Relaxed structures from a DFT study of W substituting for Al at the coincidence interface of RuAl(110) with Ti-terminated TiN(111)

They can include metastable forms and reference structures, such as a clean host or a free molecule. Learned potentials proposed many of the starting structures, and made any amorphous part.

A slab (Al77N63Ru78Ti84W, net moment 15.5 μB), relaxed in r2SCAN with the first 68 atoms held:
303
Lattice="-2.9827 8.4365 0 -17.8964 -4.2182 0 0 0 33.09" pbc="T T F"
N -14.542 -3.151 12.512
N -12.57 -0.913 12.497
N -15.535 -0.338 12.491
N -18.515 0.248 12.505
N -10.617 1.309 12.548
N -13.598 1.882 12.526
N -16.556 2.457 12.535
N -11.647 4.104 12.512
N -14.607 4.693 12.485
N -3.623 5.074 12.537
N -17.485 -2.55 12.551
N -9.612 -1.518 12.564
N -4.587 0.071 12.612
N -7.617 0.705 12.587
N -2.596 2.283 12.603
N -5.631 2.909 12.602
N -19.497 3.048 12.554
N -8.658 3.514 12.564
N -6.622 5.694 12.595
N -9.627 6.313 12.62
N -4.571 7.875 12.579
Ti -11.995 2.434 13.645
Ti -12.896 -2.577 13.671
Ti -15.791 -1.997 13.681
Ti -18.78 -1.41 13.663
Ti -7.98 -0.923 13.706
Ti -10.929 -0.317 13.71
Ti -13.887 0.222 13.735
Ti -16.855 0.752 13.744
Ti -19.837 1.321 13.712
Ti -8.972 1.828 13.741
Ti -14.958 3.036 13.662
Ti -3.946 3.429 13.73
Ti -17.883 3.623 13.701
Ti -20.792 4.231 13.72
Ti -12.997 5.222 13.688
Ti -4.922 6.165 13.694
Ti -7.95 6.827 13.738
Ti -2.849 0.608 13.771
Ti -5.904 1.201 13.764
Ti -7.011 4.033 13.758
Ti -10.038 4.619 13.76
Ru -15.47 -3.628 15.797
Ru -12.335 0.42 15.821
Ru -9.36 0.365 15.821
Ru -15.378 0.53 15.838
Ru -18.414 0.641 15.845
Ru -15.34 4.634 15.788
Ru -6.486 0.363 15.936
Ru -0.652 0.641 15.897
Ru -12.19 4.625 15.875
Ru -6.302 4.822 15.922
Ru -3.452 4.836 15.864
Al -13.932 -1.593 16.047
Ru -3.638 0.549 16
Ru -9.165 4.659 15.965
Al -10.859 -1.746 16.077
Al -17.003 -1.483 16.068
Al -13.752 2.548 16.07
Al -10.732 2.527 16.069
Al -7.798 2.546 16.138
Al -16.845 2.63 16.089
Al -2.088 2.718 16.123
Al -19.919 2.755 16.115
Al -7.808 -1.767 16.24
Al -4.996 2.647 16.172
Al -4.99 6.977 16.248
Al -7.888 6.814 16.363
Ti -17.89 -4.203 6.53
Ti -12.9 -2.585 6.5
Ti -15.892 -1.993 6.507
Ti -18.882 -1.392 6.531
Ti -7.923 -0.965 6.541
Ti -10.908 -0.364 6.515
Ti -13.898 0.226 6.502
Ti -16.889 0.819 6.508
Ti -19.877 1.419 6.528
Ti -8.919 1.845 6.538
Ti -11.901 2.445 6.516
Ti -14.89 3.04 6.504
Ti -17.882 3.633 6.511
Ti -9.914 4.658 6.541
Ti -12.895 5.257 6.517
Ti -4.961 6.248 6.55
Ti -2.974 0.623 6.551
Ti -5.944 1.236 6.554
Ti -3.969 3.437 6.551
Ti -6.941 4.049 6.556
Ti -7.932 6.863 6.556
N -16.224 -3.674 7.629
N -11.242 -2.048 7.623
N -14.23 -1.455 7.616
N -17.218 -0.861 7.63
N -9.254 0.165 7.648
N -12.239 0.762 7.623
N -15.228 1.354 7.615
N -18.214 1.952 7.63
N -10.25 2.979 7.647
N -13.235 3.575 7.622
N -16.222 4.166 7.616
N -11.243 5.792 7.648
N -6.276 -0.438 7.674
N -1.311 1.149 7.657
N -4.291 1.76 7.677
N -7.271 2.373 7.672
N -2.307 3.96 7.654
N -5.289 4.572 7.675
N -8.266 5.185 7.672
N -3.3 6.775 7.656
N -6.281 7.387 7.677
Ti -14.565 -3.139 8.823
Ti -17.542 -2.546 8.846
Ti -9.59 -1.515 8.845
Ti -12.573 -0.921 8.824
Ti -15.56 -0.326 8.828
Ti -18.543 0.272 8.846
Ti -10.586 1.294 8.848
Ti -13.571 1.888 8.825
Ti -16.552 2.481 8.828
Ti -19.532 3.083 8.848
Ti -14.569 4.705 8.827
Ti -4.623 0.086 8.899
Ti -7.605 0.695 8.877
Ti -2.628 2.278 8.875
Ti -5.613 2.891 8.889
Ti -8.599 3.507 8.881
Ti -11.586 4.111 8.85
Ti -3.628 5.094 8.871
Ti -6.613 5.707 8.886
Ti -9.594 6.317 8.874
Ti -4.621 7.908 8.875
N -12.906 -2.599 10.072
N -15.878 -2.01 10.081
N -18.864 -1.41 10.103
N -7.937 -0.978 10.125
N -10.921 -0.377 10.089
N -13.901 0.212 10.071
N -2.961 0.61 10.137
N -16.877 0.803 10.078
N -5.95 1.226 10.148
N -19.859 1.403 10.101
N -8.936 1.835 10.119
N -11.922 2.432 10.083
N -14.906 3.019 10.069
N -3.962 3.417 10.127
N -17.876 3.614 10.081
N -6.954 4.036 10.137
N -20.851 4.217 10.106
N -9.935 4.65 10.119
N -12.913 5.249 10.086
N -4.95 6.236 10.129
N -7.938 6.85 10.146
Ti -16.206 -3.687 11.35
Ti -11.242 -2.051 11.326
Ti -14.215 -1.462 11.312
Ti -17.205 -0.879 11.325
Ti -12.26 0.762 11.333
Ti -15.223 1.345 11.343
Ti -10.28 2.971 11.347
Ti -13.266 3.564 11.31
Ti -16.226 4.158 11.315
Ti -6.28 -0.448 11.389
Ti -9.279 0.17 11.362
Ti -1.287 1.131 11.378
Ti -4.27 1.754 11.418
Ti -18.197 1.917 11.35
Ti -7.277 2.36 11.392
Ti -2.309 3.938 11.36
Ti -5.303 4.562 11.386
Ti -8.296 5.195 11.406
Ti -11.267 5.785 11.373
Ti -3.272 6.752 11.365
Ti -6.266 7.378 11.399
Al -16.867 4.732 18.045
Al -16.899 -3.652 18.087
Ru -15.395 -1.578 18.088
Ru -12.378 -1.641 18.081
Ru -18.387 -1.538 18.131
Al -10.866 0.448 18.071
Al -16.879 0.546 18.073
Al -13.86 0.483 18.059
Ru -15.347 2.603 18.096
Ru -12.338 2.561 18.107
Ru -9.371 2.568 18.141
Ru -18.372 2.663 18.113
Al -13.843 4.673 18.06
Al -1.973 4.783 18.101
Ru -9.385 -1.672 18.152
Al -7.917 0.465 18.155
Al -4.969 0.512 18.227
Al -1.992 0.567 18.173
Ru -6.415 2.606 18.184
Ru -3.46 2.654 18.172
Al -10.842 4.658 18.152
Al -7.855 4.7 18.211
Al -4.912 4.752 18.173
Ru -3.455 6.9 18.184
Ru -9.395 6.786 18.279
Ru -6.41 6.862 18.282
Al -16.866 -1.582 20.231
Al -13.878 -1.606 20.205
Al -10.899 -1.627 20.234
Ru -18.355 0.532 20.219
Ru -15.365 0.509 20.198
Ru -12.378 0.486 20.201
Ru -9.411 0.479 20.241
Ru -0.454 0.539 20.246
Al -16.857 2.624 20.214
Al -13.864 2.599 20.217
Ru -18.352 4.742 20.198
Ru -15.366 4.713 20.189
Ru -12.384 4.693 20.226
Al -7.928 -1.626 20.318
Ru -6.435 0.5 20.294
Ru -3.44 0.531 20.299
Al -19.841 2.641 20.266
Al -10.881 2.592 20.252
Al -7.921 2.598 20.276
Al -4.928 2.623 20.296
Al -1.942 2.64 20.259
Ru -9.393 4.701 20.282
Ru -6.406 4.721 20.298
Ru -3.428 4.743 20.264
Al -4.914 6.854 20.341
Al -7.903 6.831 20.367
Al -16.85 -3.7 22.337
Ru -15.363 -1.598 22.337
Ru -12.388 -1.609 22.338
Al -16.856 0.511 22.32
Al -13.874 0.502 22.312
Al -10.899 0.497 22.34
Ru -15.367 2.612 22.332
Ru -12.386 2.604 22.349
Al -16.855 4.725 22.311
Al -13.883 4.713 22.322
Ru -18.352 -1.591 22.367
Ru -9.42 -1.617 22.377
Al -7.929 0.494 22.376
Al -4.934 0.5 22.389
Al -1.933 0.511 22.375
Ru -18.34 2.625 22.351
Ru -9.398 2.608 22.387
Ru -6.421 2.615 22.409
Ru -3.433 2.621 22.4
Al -10.903 4.713 22.359
Al -7.912 4.728 22.39
Al -4.914 4.737 22.384
Al -1.933 4.737 22.356
Ru -9.415 6.831 22.425
Ru -6.412 6.838 22.445
Ru -3.418 6.841 22.405
Al -13.871 -1.599 24.439
Ru -18.341 0.512 24.443
Ru -15.364 0.506 24.425
Ru -12.392 0.503 24.435
Al -16.851 2.617 24.443
Al -13.884 2.607 24.438
Ru -18.333 4.739 24.434
Ru -15.37 4.721 24.428
Ru -12.404 4.707 24.449
Al -16.846 -1.597 24.453
Al -10.907 -1.608 24.46
Al -7.949 -1.63 24.497
Ru -9.413 0.499 24.46
Ru -6.433 0.496 24.499
Ru -3.435 0.499 24.497
Ru -0.441 0.515 24.459
Al -19.802 2.642 24.481
Al -10.906 2.608 24.469
Al -7.937 2.615 24.512
Al -1.916 2.617 24.496
Ru -9.411 4.717 24.472
Ru -6.413 4.736 24.502
Ru -3.419 4.736 24.491
Al -7.935 6.841 24.525
Al -4.894 6.829 24.519
W -4.926 2.617 24.568
Al -16.832 -3.724 26.538
Ru -15.351 -1.606 26.544
Al -16.84 0.502 26.526
Al -13.881 0.505 26.524
Al -10.917 0.51 26.539
Ru -15.365 2.614 26.542
Al -16.847 4.724 26.528
Al -13.895 4.726 26.533
Al -10.92 4.735 26.549
Ru -18.31 -1.608 26.564
Ru -12.395 -1.603 26.55
Ru -9.439 -1.606 26.578
Al -7.961 0.507 26.57
Al -4.93 0.497 26.627
Al -1.901 0.488 26.562
Ru -18.314 2.617 26.564
Ru -12.41 2.617 26.552
Ru -9.44 2.621 26.578
Ru -6.444 2.617 26.619
Ru -3.403 2.614 26.613
Al -7.946 4.743 26.57
Al -4.916 4.734 26.627
Al -1.89 4.724 26.56
Ru -6.414 6.834 26.589
Ru -3.397 6.816 26.585
Ru -9.435 6.852 26.593

A slab (Al77N63Ru78Ti84W, net moment 14.3 μB), relaxed in r2SCAN with the first 68 atoms held:
303
Lattice="-2.9827 8.4365 0 -17.8964 -4.2182 0 0 0 33.09" pbc="T T F"
N -14.542 -3.151 12.512
N -12.57 -0.913 12.497
N -15.535 -0.338 12.491
N -18.515 0.248 12.505
N -10.617 1.309 12.548
N -13.598 1.882 12.526
N -16.556 2.457 12.535
N -11.647 4.104 12.512
N -14.607 4.693 12.485
N -3.623 5.074 12.537
N -17.485 -2.55 12.551
N -9.612 -1.518 12.564
N -4.587 0.071 12.612
N -7.617 0.705 12.587
N -2.596 2.283 12.603
N -5.631 2.909 12.602
N -19.497 3.048 12.554
N -8.658 3.514 12.564
N -6.622 5.694 12.595
N -9.627 6.313 12.62
N -4.571 7.875 12.579
Ti -11.995 2.434 13.645
Ti -12.896 -2.577 13.671
Ti -15.791 -1.997 13.681
Ti -18.78 -1.41 13.663
Ti -7.98 -0.923 13.706
Ti -10.929 -0.317 13.71
Ti -13.887 0.222 13.735
Ti -16.855 0.752 13.744
Ti -19.837 1.321 13.712
Ti -8.972 1.828 13.741
Ti -14.958 3.036 13.662
Ti -3.946 3.429 13.73
Ti -17.883 3.623 13.701
Ti -20.792 4.231 13.72
Ti -12.997 5.222 13.688
Ti -4.922 6.165 13.694
Ti -7.95 6.827 13.738
Ti -2.849 0.608 13.771
Ti -5.904 1.201 13.764
Ti -7.011 4.033 13.758
Ti -10.038 4.619 13.76
Ru -15.47 -3.628 15.797
Ru -12.335 0.42 15.821
Ru -9.36 0.365 15.821
Ru -15.378 0.53 15.838
Ru -18.414 0.641 15.845
Ru -15.34 4.634 15.788
Ru -6.486 0.363 15.936
Ru -0.652 0.641 15.897
Ru -12.19 4.625 15.875
Ru -6.302 4.822 15.922
Ru -3.452 4.836 15.864
Al -13.932 -1.593 16.047
Ru -3.638 0.549 16
Ru -9.165 4.659 15.965
Al -10.859 -1.746 16.077
Al -17.003 -1.483 16.068
Al -13.752 2.548 16.07
Al -10.732 2.527 16.069
Al -7.798 2.546 16.138
Al -16.845 2.63 16.089
Al -2.088 2.718 16.123
Al -19.919 2.755 16.115
Al -7.808 -1.767 16.24
Al -4.996 2.647 16.172
Al -4.99 6.977 16.248
Al -7.888 6.814 16.363
Ti -17.89 -4.203 6.531
Ti -12.9 -2.586 6.501
Ti -15.892 -1.992 6.508
Ti -18.882 -1.392 6.531
Ti -7.923 -0.964 6.541
Ti -10.908 -0.364 6.515
Ti -13.898 0.226 6.502
Ti -16.889 0.818 6.508
Ti -19.877 1.419 6.529
Ti -8.919 1.845 6.539
Ti -11.901 2.446 6.516
Ti -14.89 3.041 6.504
Ti -17.882 3.633 6.511
Ti -9.914 4.658 6.541
Ti -12.896 5.257 6.517
Ti -4.961 6.248 6.55
Ti -2.974 0.623 6.551
Ti -5.945 1.236 6.555
Ti -3.969 3.437 6.551
Ti -6.941 4.049 6.556
Ti -7.932 6.863 6.556
N -16.224 -3.674 7.629
N -11.242 -2.048 7.624
N -14.23 -1.455 7.616
N -17.218 -0.861 7.63
N -9.254 0.166 7.648
N -12.239 0.762 7.623
N -15.228 1.354 7.615
N -18.214 1.952 7.63
N -10.25 2.979 7.647
N -13.235 3.574 7.622
N -16.222 4.166 7.616
N -11.243 5.792 7.648
N -6.276 -0.438 7.675
N -1.311 1.149 7.657
N -4.291 1.76 7.677
N -7.271 2.373 7.672
N -2.308 3.96 7.654
N -5.289 4.572 7.675
N -8.266 5.185 7.672
N -3.3 6.775 7.656
N -6.281 7.387 7.677
Ti -14.565 -3.139 8.823
Ti -17.542 -2.546 8.846
Ti -9.59 -1.515 8.845
Ti -12.573 -0.921 8.824
Ti -15.559 -0.326 8.828
Ti -18.543 0.272 8.846
Ti -10.586 1.294 8.848
Ti -13.571 1.888 8.825
Ti -16.553 2.481 8.828
Ti -19.532 3.083 8.848
Ti -14.569 4.705 8.827
Ti -4.623 0.086 8.899
Ti -7.605 0.695 8.877
Ti -2.628 2.278 8.875
Ti -5.613 2.891 8.89
Ti -8.599 3.507 8.881
Ti -11.586 4.111 8.851
Ti -3.628 5.094 8.871
Ti -6.613 5.707 8.886
Ti -9.594 6.317 8.874
Ti -4.621 7.908 8.875
N -12.906 -2.599 10.072
N -15.878 -2.01 10.081
N -18.864 -1.41 10.103
N -7.937 -0.978 10.125
N -10.921 -0.377 10.089
N -13.901 0.212 10.071
N -2.961 0.61 10.137
N -16.877 0.803 10.078
N -5.95 1.226 10.148
N -19.859 1.403 10.101
N -8.936 1.835 10.119
N -11.922 2.432 10.083
N -14.906 3.019 10.069
N -3.962 3.416 10.127
N -17.876 3.614 10.081
N -6.954 4.036 10.137
N -20.852 4.217 10.106
N -9.935 4.65 10.119
N -12.913 5.249 10.086
N -4.951 6.236 10.129
N -7.938 6.85 10.146
Ti -16.206 -3.686 11.35
Ti -11.242 -2.051 11.326
Ti -14.215 -1.462 11.313
Ti -17.206 -0.879 11.325
Ti -12.261 0.762 11.334
Ti -15.223 1.345 11.343
Ti -10.28 2.971 11.347
Ti -13.266 3.564 11.31
Ti -16.227 4.158 11.315
Ti -6.28 -0.448 11.389
Ti -9.279 0.17 11.362
Ti -1.287 1.131 11.378
Ti -4.27 1.754 11.418
Ti -18.197 1.917 11.35
Ti -7.277 2.36 11.392
Ti -2.309 3.938 11.36
Ti -5.303 4.562 11.386
Ti -8.296 5.195 11.407
Ti -11.267 5.785 11.373
Ti -3.272 6.752 11.365
Ti -6.266 7.378 11.399
Al -16.867 4.732 18.045
Al -16.899 -3.651 18.086
Ru -15.395 -1.578 18.088
Ru -12.377 -1.641 18.081
Ru -18.388 -1.536 18.134
Al -10.865 0.448 18.072
Al -16.879 0.545 18.075
Al -13.861 0.483 18.061
Ru -15.346 2.603 18.096
Ru -12.338 2.56 18.107
Ru -9.369 2.567 18.145
Ru -18.372 2.662 18.112
Al -13.839 4.672 18.057
Al -1.972 4.784 18.101
Ru -9.385 -1.673 18.152
Al -7.918 0.464 18.154
Al -4.976 0.513 18.217
Al -1.991 0.569 18.168
Ru -6.416 2.606 18.186
Ru -3.461 2.656 18.174
Al -10.842 4.656 18.152
Al -7.856 4.699 18.209
Al -4.911 4.753 18.169
Ru -3.453 6.902 18.183
Ru -9.396 6.783 18.278
Ru -6.411 6.864 18.28
Al -16.865 -1.581 20.238
Al -13.877 -1.607 20.205
Al -10.894 -1.626 20.236
Ru -18.355 0.532 20.219
Ru -15.365 0.508 20.2
Ru -12.376 0.484 20.203
Ru -9.407 0.48 20.242
Ru -0.455 0.542 20.241
Al -16.856 2.624 20.217
Al -13.863 2.595 20.219
Ru -18.352 4.743 20.197
Ru -15.356 4.713 20.182
Ru -12.384 4.691 20.231
Al -7.931 -1.628 20.318
Ru -6.434 0.495 20.292
Ru -3.451 0.527 20.282
Al -19.836 2.643 20.27
Al -10.884 2.59 20.252
Al -7.91 2.599 20.29
Al -4.93 2.626 20.3
Al -1.953 2.642 20.272
Ru -9.395 4.698 20.282
Ru -6.405 4.727 20.291
Ru -3.429 4.751 20.259
Al -4.911 6.856 20.332
Al -7.911 6.829 20.359
Al -16.85 -3.698 22.326
Ru -15.359 -1.608 22.343
Ru -12.382 -1.606 22.338
Al -16.859 0.509 22.323
Al -13.876 0.498 22.317
Al -10.898 0.498 22.341
Al -1.963 0.519 22.343
Ru -15.363 2.606 22.335
Al -16.83 4.726 22.283
Al -13.886 4.711 22.332
Ru -18.353 -1.599 22.373
Ru -9.417 -1.617 22.385
Al -7.923 0.497 22.378
Al -4.926 0.509 22.396
Ru -18.335 2.634 22.363
Ru -12.387 2.604 22.353
Ru -9.404 2.607 22.384
Ru -6.419 2.614 22.407
Ru -3.436 2.63 22.395
Al -10.903 4.712 22.362
Al -7.908 4.72 22.387
Al -4.913 4.737 22.386
Al -1.934 4.74 22.357
Ru -9.41 6.826 22.421
Ru -6.417 6.836 22.42
Ru -3.427 6.859 22.401
Al -16.85 -1.577 24.437
Al -13.859 -1.597 24.433
Ru -15.362 0.499 24.436
Ru -12.388 0.508 24.435
Al -16.835 2.607 24.449
Ru -15.389 4.722 24.437
Ru -12.396 4.718 24.449
Al -10.912 -1.61 24.473
Al -7.924 -1.607 24.502
Ru -18.339 0.51 24.464
Ru -9.414 0.501 24.461
Ru -6.421 0.504 24.48
Ru -3.411 0.512 24.487
Ru -0.443 0.513 24.477
Al -19.825 2.595 24.458
Al -13.887 2.617 24.454
Al -10.901 2.614 24.471
Al -7.918 2.609 24.496
Al -4.916 2.612 24.508
Al -1.951 2.63 24.482
Ru -18.342 4.727 24.454
Ru -9.407 4.72 24.472
Ru -6.418 4.717 24.482
Ru -3.428 4.738 24.482
Al -7.903 6.836 24.519
Al -4.935 6.83 24.495
W -16.842 -3.709 26.473
Al -16.83 0.48 26.543
Al -13.863 0.532 26.526
Al -10.913 0.504 26.538
Al -13.892 4.728 26.534
Al -10.907 4.733 26.545
Ru -18.337 -1.631 26.575
Ru -15.344 -1.643 26.553
Ru -12.417 -1.601 26.56
Ru -9.425 -1.603 26.576
Al -7.926 0.501 26.554
Al -4.922 0.505 26.567
Al -1.956 0.515 26.62
Ru -15.377 2.609 26.56
Ru -12.391 2.624 26.557
Ru -9.417 2.615 26.575
Ru -6.426 2.606 26.591
Ru -3.411 2.624 26.598
Ru -18.334 2.651 26.567
Al -16.826 4.714 26.592
Al -7.914 4.728 26.561
Al -4.935 4.701 26.567
Al -1.941 4.752 26.561
Ru -9.407 6.833 26.592
Ru -6.392 6.832 26.604
Ru -3.432 6.879 26.586
